First-principles data

* PdFe15 (#221): MACE-MPA-0 (machine-learned potential) volume per atom 12.1 A^3/atom
* PbCd3S4 (Pm), +0.75% biaxial strain in the (001) plane: DFT-PBEsol volume per atom 26.7 A^3/atom
* AgAuZnSiS4 (#82): hybrid DFT (HSE06) calculated smallest valence-to-conduction band gap at the same k-point 1.997 eV
* HfZr2SiO8 (#71): WC calculated energy gap 2.46 eV